Calculated properties

[DFT-LDA] NbWN2Cl2 in Cm: V/N = 14.5 Å³/atom
[DFT (r2SCAN)] (101) RhPb2 surface in I4/mcm, film thickness 8.8 Å: E_surf = 0.58 J/m²
[DFT (PBEsol)] SiC in P3m1, N(C) center (site 2 of 5), 1/20 substitution: energy of substitution = -0.71 eV
[PET-OMat-S (machine-learned potential)] Fe3Co2Pt in P2/m: V/N = 12.4 Å³/atom
[PBE+D3(BJ)] 1T-HfSe2 in P-3m1, sheet, 1 layer (remark: doubtful): hole effective mass (harmonic mean over directions) = 0.175 m_e
[PET-OMAD-S (machine-learned potential)] 1T-RhTe2 in P-3m1: ΔEf = -0.37 eV atom⁻¹
[MACE-MPA-0 (machine-learned potential)] MoReS2Te2 in Imm2, neutral Mo vacancy, 24-atom cell, from the pure elements: formation enthalpy = 2.82 eV
[DFT-LDA] Al5GaNP2As3 in Cm, neutral Ga(i) center, 36-atom simulation cell, with respect to the elemental phases: formation enthalpy = 1.06 eV